Calculated properties

1. Ti<sub>3</sub>Pb<sub>3</sub>S<sub>2</sub>O<sub>2</sub> (space group C2, #5): DFT-LDA calculated E<sub>g</sub> 0.00 eV
2. ordered W<sub>0.5</sub>Mo<sub>0.5</sub>HfS<sub>2.5</sub>Se<sub>1.5</sub> (space group Pm, #6): PBE+D3(BJ) density of states within about 0.4 eV of the Fermi energy 0.539 states/eV per atom
3. manganese sulfide (space group P6<sub>3</sub>/mmc, #194), under uniaxial strain of -3.6% in the [0001] direction: GGA-PBEsol (remark: doubtful) density of states within about 0.2 eV of the Fermi energy 0.152 states/eV per atom
4. manganese dioxide (space group I4<sub>1</sub>/amd, #141): DFT-LDA (remark: not the ground state) formation energy -1.83 eV per atom; vs measured: MnO2 (pyrolusite, P42/mnm): formation enthalpy -520 kJ/mol (298 K)